Within hybrid DFT (HSE06), orthorhombic YNbN2O in #26 is found to have a calculated bandgap of 3.28 eV.
rhombohedral Hf2WGa3 in #166 was studied in hybrid DFT (HSE06), where its calculated bandgap equals 0.00 eV.